According to HSE, a neutral O vacancy (site 2 of 4) in La3CuO6 (space group Cmc21) (40-atom cell, from the pure elements) has an E_f of -0.07 eV.

At the GGA-PBEsol level, the (001) surface of Nb6Mo5Al (space group Immm) (13.6 Å film) shows a γ_surf of 2.91 J m-2.

According to vdW-DF-cx, a Na atom occupying a Ti lattice site in tetragonal AgTi2 (space group I4/mmm) (1 in 18) (remark: doubtful: it includes the strain energy of another functional's geometry) has a substitutional energy of 2.41 eV.

According to HSE, trigonal In2AlSi3C3N3 (space group P31m) has a mean atomic volume of 11.7 A^3/atom.

At the r²SCAN level, the (010) face of monoclinic Ni2Co (space group C2/c) (11.0 Å film) shows a work function φ of 4.38 eV.

At the WC level, the (11-20) face of rhombohedral Cu4Ag2Ni (space group R3m) (4.0 Å film) shows a total magnetic moment per atom of 0.08 μB per atom.

According to r2SCAN+rVV10, monoclinic CoZr2Si2 (space group C2/m) has a ΔEf of -0.91 eV/atom.

According to LDA, Ga substituting for In in Ca5Cu2In (space group Fmmm) (1 in 4) has a mean density of states in a window of roughly ±0.4 eV centred on EF of 0.692 states/eV per atom.